Calculated properties

## amorphous oxide with a metal composition of In:Ga:Zn = 3:1:1, O atom (neighbours Ga at 1.82 Å (which has 5 O), In at 2.04 Å (5 O), In at 2.12 Å (6 O); 2.85 Å from the defect) at interstitial H (charge -1; as H on metal; nearest metals In at 2.0 Å, In at 2.0 Å, In at 2.8 Å, In at 2.9 Å and In at 3.0 Å)
r2SCAN results
remark: not checked against measurements; a learned potential made the glass; usually not the lowest form at this charge; includes a lasting rearrangement of the glass; without the cell's charged background, about 0.2 eV higher per unit of positive charge; with the core hole its sign may differ
O 1s binding energy shift without final-state effects, relative to the O average in the defect-free film: -0.39 eV
ΔE_B(O 1s, initial state) with respect to the same site in the defect-free cell: -0.44 eV

## low-density a-InGaZnO₄ model with ρ = 5.24 g·cm⁻³, O atom (bonded to 2 In and 1 Ga; to 1 In, 1 Ga and 1 Zn without the defect; 3.01 Å from the defect) at an O vacancy holding two H (charge +2; as one H on metal and a hydroxyl; the missing O was bonded to 2 In and 2 Zn; nearest metals Zn at 1.9 Å, Zn at 2.0 Å, In at 2.3 Å, In at 2.7 Å and Ga at 3.5 Å)
r2SCAN results
remark: not checked against measurements; a learned potential made the glass; without the cell's charged background, about 0.2 eV higher per unit of positive charge; with the core hole its sign may differ
O 1s binding energy shift without final-state effects, relative to the O average in the defect-free film: 0.06 eV
ΔE_B(O 1s, initial state) with respect to the same site in the defect-free cell: 0.02 eV

## amorphous oxide with a metal composition of In:Ga:Zn = 3:1:2, O atom (bonded to 1 In and 2 Ga; 2.80 Å from the defect) at interstitial H (charge -1; as H on metal; nearest metals Ga at 1.8 Å, In at 1.8 Å, Zn at 2.9 Å, In at 3.0 Å and In at 3.3 Å)
r2SCAN results
remark: not checked against measurements; a learned potential made the glass; usually not the lowest form at this charge; without the cell's charged background, about 0.2 eV higher per unit of positive charge; with the core hole its sign may differ
O 1s binding energy shift without final-state effects, relative to the O average in the defect-free film: -0.16 eV
ΔE_B(O 1s, initial state) with respect to the same site in the defect-free cell: -0.12 eV